Computed values

BaTi<sub>2</sub>AlO<sub>6</sub> [Cm, No. 8], neutral point defect Va<sub>Ti</sub> (5-fold site), periodic cell with 30 atoms
functional: TASK
net spin moment of the cell: 1 μB
largest spin moment on one atom: 0.360 μB

Y<sub>3</sub>C<sub>2</sub>, (11-20)-oriented film, thickness ≈ 7 Å, Lu substituted for the outermost Y
functional: rev-vdW-DF2
density of states within about 0.2 eV of the Fermi level: 0.405 states/eV per atom

RhPd<sub>4</sub> (10-11) [R-3m, No. 166], 9.4 Å thick film
functional: DFT (PBEsol)
work function: 5.1 eV

RbCrSe<sub>2</sub> [R-3m, No. 166]
functional: hybrid DFT (HSE06)
calculated widest gap near the Fermi level: 1.615 eV
calculated gap between filled and empty levels: 1.615 eV
largest spin moment on one atom: 3.233 μB